Computed values

triclinic FeNbI$_6$ in #1
functional: r2SCAN+U+rVV10
ΔE$_f$: -0.5 eV per atom

cubic Cs$_2$LaCl$_6$ in #225
functional: r2SCAN+U
ΔE$_f$: -2.1 eV per atom

orthorhombic NiTa$_2$Se$_2$S$_3$ in #63
functional: r2SCAN+rVV10
ΔE$_f$: -1.0 eV per atom

cubic YCu$_3$O$_4$ in #223
functional: GGA-PBE
ΔE$_f$: -1.4 eV per atom

rhombohedral NaMg$_2$InSe$_4$ in #166
functional: r2SCAN+rVV10
ΔE$_f$: -1.2 eV per atom

orthorhombic VWB$_2$ in #38
functional: GGA-PBE
ΔE$_f$: -0.7 eV per atom

rhombohedral Cs$_3$Au$_3$SbP in #160
functional: r2SCAN+rVV10
ΔE$_f$: -0.6 eV per atom

hexagonal NaAg$_3$In$_2$ in #183
functional: r²SCAN
ΔE$_f$: -0.1 eV per atom

hexagonal NaLi$_4$Tc$_3$O$_{13}$ in #173, no spin
functional: r²SCAN
ΔE$_f$: -1.8 eV per atom

triclinic Cs$_{12}$Ag$_6$F$_{19}$ in #1
functional: r²SCAN
ΔE$_f$: -2.3 eV per atom

hexagonal BaCeN$_2$ in #194
functional: GGA-PBE
ΔE$_f$: -1.0 eV per atom

tetragonal RbMnF$_4$ in #123
functional: r2SCAN+U
ΔE$_f$: -2.9 eV per atom

hexagonal Ti$_3$Co$_3$BeSi$_2$ in #189
functional: GGA-PBE
ΔE$_f$: -0.6 eV per atom

trigonal ordered Ba$_{0.5}$Sr$_{0.5}$Fe$_2$O$_4$ in #149
functional: r2SCAN+U
ΔE$_f$: -2.1 eV per atom

hexagonal YTh$_2$B$_6$ in #191
functional: r²SCAN
ΔE$_f$: -0.5 eV per atom

tetragonal Na$_3$Li$_3$OS$_2$ in #119
functional: r2SCANh
ΔE$_f$: -1.4 eV per atom